First-principles data

We ran r2SCAN+rVV10 with HSE06 band edges on a substitutional Mg impurity at the Li site (Mg_Li) in monoclinic LiAlN4H8 in P21/c (in equilibrium with the phases into which the crystal would decompose) (remark: further charges may be stable) and found that its defect formation energy of the +1 charge state for E_F at the valence band edge is -2.60 eV.
When interstitial Al in Ba3Al3As5 in R-3c is calculated with r2SCAN+rVV10 with HSE06 band edges, the E(2+/3+) - E_VBM is 0.44 eV, the E_CBM - E(2+/3+) is 1.51 eV, the E(+/2+) - E_VBM is 0.59 eV, the E_CBM - E(+/2+) is 1.36 eV, the E(0/+) - E_VBM is 1.37 eV and the E_CBM - E(0/+) is 0.58 eV.
When a substitutional Mg impurity at the Cu site (Mg_Cu) in monoclinic ordered CuAlTe1.5Se0.5 in C2 is calculated with r2SCAN+rVV10 with HSE06 band edges, the E(-/+) - E_VBM is 1.90 eV and the E_CBM - E(-/+) is 0.14 eV.
We ran r²SCAN on hexagonal Pt3Ni(10-10) surface in P63/mmc (terminated by NiPt over 2 Pt) and found that its work function φ is 5.30 eV.
We ran r²SCAN on the (101) surface of MnPd4 in I4/m (ending in half a plane of Mn over Pd) and found that its work function φ is 4.47 eV.
We ran r2SCAN+rVV10 on cubic Cr2ZnTe4(100) surface in Fd-3m (terminated by 2 Te over 2 Cr) and found that its work function φ is 5.15 eV.
We ran DD-RSH-CAM on an O vacancy (V_O) in monoclinic Li6HoB3O9 in P21/c (site 4e at 0.41 0.55 0.32) (remark: 4f levels left out) and found that its E(2-/-) - E_VBM is 8.41 eV and its E_CBM - E(2-/-) is 0.71 eV.
When a substitutional As impurity at the Se site (As_Se) in monoclinic Ba2P2Se6 in P21/c (site 4e at 0.33 0.52 0.26) is calculated with r2SCAN+rVV10 with HSE06 band edges, the E(+/2+) - E_VBM is 0.14 eV, the E_CBM - E(+/2+) is 2.99 eV, the E(0/+) - E_VBM is 0.68 eV, the E_CBM - E(0/+) is 2.45 eV, the E(-/0) - E_VBM is 1.38 eV and the E_CBM - E(-/0) is 1.75 eV.
We ran r2SCAN+rVV10 on the (10-1) surface of KAl2Br7 in P21/c (ending in half a plane of Br over Br, half a plane of Br and AlBr) and found that its calculated E_g,surf is 4.55 eV.
We ran r²SCAN on the vacancy–Sn complex (V_P–Sn_In) in InP (remark: at or just beyond a band edge in HSE06) and found that its E(-/0) - E_VBM is 1.07 eV.
When tetragonal AlAu2Y3(001) surface in P4/mmm (terminated by Y over Al and, on the other side, terminated by Au over Y) is calculated with r²SCAN, the mean specific surface energy is 1.41 J m-2 and the mean surface stress (f_xx + f_yy)/2 (tension positive) is 0.8 N/m.
When orthorhombic ZnAgPS4(110) surface in Pna21 (terminated by S over AgS, from the bulk band edges) is calculated with r²SCAN, the VBM depth below vacuum is 6.73 eV.
When a substitutional N impurity at the O site (N_O) in monoclinic BeNa2SiO4 in P21/c (site 4e at 0.44 0.17 0.93) is calculated with DD-RSH-CAM, the E(-/0) - E_VBM is 5.15 eV and the E_CBM - E(-/0) is 4.12 eV.
When an Al vacancy (V_Al) in tetragonal ordered In0.5Al0.5Sb in P-4m2 (in the growth that favours it most) is calculated with r2SCAN+rVV10 with HSE06 band edges (remark: further charges may be stable), the defect formation energy of the +3 charge state for E_F at the valence band edge is 2.34 eV, the defect formation energy of the +2 charge state for E_F at the valence band edge is 2.52 eV, the defect formation energy of the +1 charge state for E_F at the valence band edge is 1.92 eV, the defect formation energy of the 0 charge state for E_F at the valence band edge is 2.44 eV, the defect formation energy of the -1 charge state for E_F at the valence band edge is 2.81 eV and the defect formation energy of the -2 charge state for E_F at the valence band edge is 3.22 eV.
When Sb on Si's site next to Se on Si's site in diamond cubic Si in Fd-3m is calculated with r²SCAN, the pair binding energy ((Sb_Si-Se_Si)^•• formed from Sb_Si^• + Se_Si^•, positive if bound) is -0.27 eV and the pair binding energy ((Sb_Si-Se_Si)^• formed from Sb_Si^• + Se_Si^×, positive if bound) is 0.45 eV.
When Fe on Ti's site in Nd2Ti2O5S2 in I4/mmm (in the growth that favours it most) is calculated with r2SCAN with HSE06 band edges (remark: further charges may be stable), the formation energy ΔE_f with the Fermi level at the center of the bandgap is 1.19 eV.
When rhombohedral ZrCu3Cs2F12(0001) surface in R-3m (terminated by 3 F over 3 Cu, from the bulk band edges) is calculated with HSE06, the conduction band minimum below the vacuum level is 3.49 eV.
When tetragonal Ga5CoDy(100) surface in P4/mmm (terminated by 3 Ga over DyCoGa2) is calculated with r²SCAN, the work function φ is 4.65 eV.
When orthorhombic Ga2ZnBaSi(101) surface in Imm2 (terminated by half a layer of Ba over Ga) is calculated with r²SCAN, the work function φ is 2.46 eV.
We ran r²SCAN on tetragonal Al2SiO(001) surface in I-42d (terminated by half a layer of Al over SiO) and found that its out-of-plane displacement of outer aluminum atoms (positive away from the slab centre) is -0.97 angstrom.
When trigonal SrB12H12(11-20) surface in P31c (terminated by H (out of BH2) over H (out of BH), H, B (out of BH), H, B, B, BH (out of BH2) and BH, from the bulk band edges) is calculated with r²SCAN, the VBM depth below vacuum is 8.08 eV.
When antisite Al on the In sublattice (Al_In) in tetragonal ordered CuIn0.5Al0.5S2 in I-4 (in the growth that favours it most) is calculated with r2SCAN with HSE06 band edges, the defect formation energy of the 0 charge state for E_F at the valence band edge is 0.06 eV.
When the vacancy–Ge complex (V_La–Ge_La) in hexagonal La2O3 is calculated with HSE06 (remark: the host may rearrange around Ge_La–v_La(-4); Ge_La–v_La(-4) may not be converged; Ge_La–v_La can rearrange into a lower defect), the pair binding energy ((Ge_La-V_La)′′′′ formed from Ge_La′ + V_La′′′, positive if bound) is 0.08 eV.
We ran r²SCAN on a dilute Sn solute in cubic Ti8CN7 in Fm-3m (remark: it replaces Ti; with a chemical potential of -2.24 eV for the replaced atom) and found that its impurity solution energy relative to its pure element is 4.59 eV.
When antisite Ge on the Sn sublattice (Ge_Sn) in orthorhombic ordered Sn0.5Ge0.5O2 in Cmmm is calculated with r2SCAN with HSE06 band edges, the luminescence band width at 300 K for capture of an electron by the defect with charge +1 is 0.68 eV.
When a Se vacancy (V_Se) in cubic BeZn3Se4 in P-43m (in the growth that favours it most) is calculated with r2SCAN with HSE06 band edges, the defect formation energy of the +2 charge state for E_F at the valence band edge is -0.46 eV, the defect formation energy of the +1 charge state for E_F at the valence band edge is 1.28 eV, the defect formation energy of the 0 charge state for E_F at the valence band edge is 2.04 eV, the defect formation energy of the -1 charge state for E_F at the valence band edge is 4.79 eV, the defect formation energy of the -2 charge state for E_F at the valence band edge is 7.11 eV and the defect formation energy of the -3 charge state for E_F at the valence band edge is 10.91 eV.
We ran r²SCAN on the (001) surface of Lu2ZnO4 in C2/m (ending in O over Lu) and found that its out-of-plane displacement of outer oxygen atoms (positive away from the slab centre) is -0.07 angstrom.
When a substitutional Cr impurity at the Hf site (Cr_Hf) in triclinic ordered Hf0.75Ti0.25O2 in P-1 (site 2i at 0.22 0.79 0.77) is calculated with HSE06, the luminescence band width at 300 K for capture of an electron by the defect with charge 0 is 0.76 eV.
We ran r2SCAN with HSE06 band edges on O on Se's site in YScO2Se in P21/m and found that its no. of unpaired e⁻ (charge +1) is 1, its no. of unpaired e⁻ (charge 0) is 0.00 and its no. of unpaired e⁻ (charge -1) is 1.
When a native Sr interstitial (Sr_i) in orthorhombic MgSr2Sb2 in Cmc21 is calculated with DD-RSH-CAM, the E(+/2+) - E_VBM is 1.39 eV, the E_CBM - E(+/2+) is 0.08 eV, the E(0/+) - E_VBM is 1.46 eV and the E_CBM - E(0/+) is 0.02 eV.
We ran DD-RSH-CAM on a substitutional Cr impurity at the Zr site (Cr_Zr) in orthorhombic ZrSrF6 in Cmme and found that its E(2-/-) - E_VBM is 8.80 eV and its E_CBM - E(2-/-) is 3.78 eV.
When interstitial H next to interstitial N in wurtzite AlN in P63mc is calculated with r²SCAN, the metastable E(-/0) - E_VBM is 4.68 eV and the metastable E(2-/-) - E_VBM is 2.86 eV.